Calculated properties

crystal & space group & case & theory & calculated smallest direct gap [eV] \\
\hline
Ge3SSeTe & Cm & +2.4% uniaxial strain along [001] & HSE06@PBE & 0.318 \\